Computed values

| crystal | symmetry | method | result |
|---|---|---|---|
| Cu3HgZn2GaSiTe8 | P222 | Boltzmann equation in r2SCAN | mean lattice thermal conductivity at 300 K by the Boltzmann equation in r2SCAN 2.93 W/(m K); lattice thermal conductivity in its worst direction at 300 K by the Boltzmann equation in r2SCAN 2.66 W/(m K); ratio of the best direction's lattice thermal conductivity to the worst's at 300 K by the Boltzmann equation in r2SCAN 1.15; mean width of the phonons, as a share of their frequency, at 300 K by the Boltzmann equation in r2SCAN 1.61 %; share of the lattice thermal conductivity that is tunnelling between modes at 300 K by the Boltzmann equation in r2SCAN 4.02 % |
| RbCdAsTe3 | Pmn21 | r²SCAN | volume 39.9 Å³ per atom |
| HgTi2O5 | P-1 | r2SCANh | static permittivity 20.5 |
| SrGa2N2 | R-3m | HSE06 | theoretical band gap 1.77 eV |